Calculated properties

GGA-PBEsol predicts that rhombohedral PbAg2SrCl6 (R-3) (pressure: 1.5 GPa) has a calculated electronic band gap of 3.07 eV.